DFT results

4H-SiC (P63mc), Rh on Si's site, 4H polytype, charge -1, spin 1, on the hexagonal site of Si, about Cs symmetry, nucleus: C with 3 Si at 1.83 to 1.84 Å and 1 Rh at 2.06 Å, 2.06 Å from the atom with the most spin by DD-PBE0 on HSE06 geometries (remark: the ground state is unsure) -> isotropic ¹³C hyperfine coupling a 10.2 MHz, axial ¹³C hyperfine coupling b (A∥ = a + 2b) 7.31 MHz, net spin on the atom (in its Voronoi cell) 0.187 electrons
threefold-coordinated As with a dangling bond (bonded to one Al, one Ga and one In) near the interface of Al2O3 on As-terminated (001) In0.5Ga0.5As, 1.0 Å into the In0.5Ga0.5As from interface 2, the lower As-terminated (001) face of In0.5Ga0.5As against Al2O3, total charge 0, reaction: As-H → bare As + H on a nearby anion by RPBE (remark: one path at one site in one model; may include a change elsewhere in the stack; not checked against measurements) -> reaction energy (final less initial state) 0.48 eV
orthorhombic (Pca2_1) Hf0.5Zr0.5O2(001) ferroelectric capacitor with W(110) electrodes at zero bias, 8 cation planes thick, ordered alloy, bcc W strained to fit the film, single domain, polarization counted from cubic fluorite, with Ga in place of all the outermost cations and 1/2 O removed for each outermost cation at its top interface by PBEsol on r2SCAN+rVV10 geometries (remark: not checked against measurements; an interface reacted) -> difference between the polarities in the two interfaces' mean electron barrier (polarized up minus down) -0.68 eV, energy difference between the polarities (polarized up minus down) -1.22 J/m²
α-Al2O3(0001) bearing 5.1 terminal OH and 5.1 bridging OH per nm² (hydroxylated), reaction O-H* + InMe3 → O-InMe2* + CH4 (first ligand exchange), 1.37 nm² cell by r2SCAN+rVV10 -> highest occupied level of the slab (after the step, with any gaseous product gone, relative to vacuum) -6.54 eV, lowest unoccupied level of the slab (after the step, with any gaseous product gone, relative to vacuum) -1.56 eV, change in the cell's outward dipole (after the step, with any gaseous product gone, from the surface before the step) 0.65 e Å
OH/H-terminated Ge(100)-(2×1) (one of each per dimer, all OH on the same side of the dimer row), surface Ge atom (bonded to 3 Ge, and to Si of the adsorbate; 1.6 Å below the adsorbate-free surface's top heavy atom) beside reacted Si2H6 (split into H3OSi (with OH from the slab, on Ge) and H4Si (with no bond to the surface)), coverage 0.78 per nm² by HSE06 ΔSCF on r2SCAN+rVV10 geometries (remark: its lab check passed, but had no case like this; a 3p hole stands in for the 3d one; other products may be lower) -> core-level Ge 3d5/2 binding energy (from the vacuum level of the adsorbate-free surface, calibrated to one measured line) 33.90 eV, core-level Ge 3d5/2 binding-energy shift (relative to the substrate's own line) -0.05 eV
Zn_Si near the interface of an a-SiO2 layer on a-InGaZnO4 (model #2), 1.9 Å into the amorphous SiO2 from interface 2, at a site bonded to 4 O by HISS (remark: one site in one model; includes a wider rearrangement of the stack; involves a charge at which the stack's own anions bond to each other; not converged with the cell's size; the same calculation in HSE06 missed its lab check) -> transition level above valence band of amorphous InGaZnO4 (0/-2) 2.20 eV
amorphous In-Zn-O with In:Zn = 1:2, O atom (neighbours Zn at 1.89 Å (which has 3 O), Zn at 1.96 Å (4 O), Zn at 2.00 Å (4 O), Zn at 2.05 Å (4 O); 3.11 Å from the defect) at an O vacancy (charge 0; the missing O was bonded to 2 In and 2 Zn; nearest metals In at 1.5 Å, Zn at 1.9 Å, Zn at 2.4 Å, In at 2.5 Å and Zn at 2.9 Å) by HSE06 on r2SCAN geometries (remark: such values missed their lab check; a learned potential made the glass; includes a lasting rearrangement of the glass) -> quadrupole coupling C_Q of ¹⁷O 2.44 MHz, field-gradient asymmetry η 0.35
single Sn adatom at a triangular-microfacet step edge (B step) on the (0001) face of Ru by GGA-PBEsol -> distance to the nearest Ru atom (at the step's foot) 2.74 Å, Bader charge (at the step's foot) 0.31 e, magnitude of its Hirshfeld spin moment (at the step's foot) 0.00 μB
Si(111), with one H on each top Si atom, then modified (added HF: 1.7 per nm²), recoil ejection of H from the surface, kick along the outward normal to the H atom, which has 1 H-Si bond to the surface and is outermost, 1.15 nm² cell at 0 K by RPBE on r2SCAN geometries (remark: the same calculation in r2SCAN missed its lab check on differences between elements' cohesive energies) -> frozen-atom removal energy (to take neutral H far away with every atom frozen) 3.71 eV
Al8SbAs7 (F-43m, cubic), Zn_Al, an ordered alloy, on the 16e site with 3 As + 1 Sb neighbours at a mean 2.49 Å, with the pure elements as reservoirs by rev-vdW-DF2 with HSE06 band edges (remark: not checked against measurements) -> formation energy with Fermi level in mid gap 0.86 eV, most stable charge with Fermi level in mid gap -1 e
the gas-phase insertion NbH3Cp2 + SiF2 → NbH2(SiHF2)Cp2 by r2SCAN-D4//ωB97X-D3(BJ) (remark: the same calculation in ωB97M-V missed its lab check on transition metals' reaction enthalpies) -> reaction enthalpy at 298 K -219.8 kJ/mol
(110) surface of molybdenum, initially bare, with 14.3 hydrogen atoms added per square nanometer, recoil ejection of MoH from the surface, kick along the outward normal to the group MoH as a whole with ligands that it shared with its neighbours, which has 10 Mo-Mo, 2 Mo-H and 2 H-Mo bonds to the surface and whose Mo lies 1.08 Å below the highest atom, 0.84 nm² cell at 0 K, one trajectory after a recoil of 8.426 eV, the departing fragment being the kicked atoms with any ligands that hung on them, less any that have broken away by r2SCAN molecular dynamics -> force pulling the departing fragment back (at 144.26 fs) 1.33 eV/Å, force pulling the departing fragment back (at 194.8 fs) 0.18 eV/Å
orthorhombic (Pca2_1) ZrO2(001) ferroelectric capacitor with Mo(110) electrodes at zero bias, 8 cation planes thick, bcc Mo strained to fit the film, abrupt single-domain model, polarization counted from cubic fluorite, with 1/2 O added and 1/2 H added for each outermost cation at its top interface, polarized toward the top interface by RPBE on r2SCAN+rVV10 geometries (remark: the same calculation in HSE06 missed its lab check) -> electron barrier (interface that the polarization points away from) 1.24 eV, electron barrier (interface that the polarization points toward) 1.17 eV, hole barrier (interface that the polarization points away from) 2.71 eV, hole barrier (interface that the polarization points toward) 2.77 eV
dissociation CH3* → CH2* + H* on the mixed Co/Si-terminated CoSi(100) surface precovered with 6.8 CH3 per nm², 1.17 nm² cell by optB88-vdW//rev-vdW-DF2 (remark: the same calculation in rev-vdW-DF2 missed its lab check on clean surfaces' barriers; the layer rearranges into a higher form than its reference, and a lower one may exist) -> activation barrier from the adsorbed reactant 0.46 eV, reverse activation barrier from the separately adsorbed products 0.09 eV
single O vacancy near where noncrystalline Al2O3 meets the (11-20) face of ZnO, 5.3 Å into the amorphous Al2O3 from interface 1, total charge 0, reaction: the O vacancy + H2 → 2 H on its cations by r²SCAN (remark: one path at one site in one model; only H's modes are counted; not checked against measurements) -> zero-point correction to the forward barrier (with hydrogen) -0.071 eV, zero-point correction to the forward barrier (with deuterium) -0.050 eV, zero-point correction to the reverse barrier (with hydrogen) -0.069 eV, zero-point correction to the reverse barrier (with deuterium) -0.049 eV, zero-point correction to the reaction energy (with hydrogen) -0.002 eV, zero-point correction to the reaction energy (with deuterium) -0.001 eV
substrate-free HfO2 film with a thickness of 6 cation layers, cut parallel to the (010) plane of the polar Pca21 crystal, polar axis c, with 1 NH3 taken up on each face per 26 Å² cell by r2SCAN+rVV10 (remark: not checked against measurements; sensitive to the arrangement of H; the k-mesh can miss a band edge) -> electron affinity (mean of both faces) 0.92 eV